Calculated properties

We ran DFT-LDA on TiNbTa8Mo2 (P-1) (remark: doubtful: it includes the strain energy of another functional's geometry) and found that its energy of mixing from NbTa4Mo and TiTa4Mo in the C2/m structure is 1.684 meV/atom.